Task: estimate the HSE06 result for C32H28N10O4S2 in P-1.
Answer: computed direct band gap 2.84 eV and computed band gap including spin-orbit coupling 2.84 eV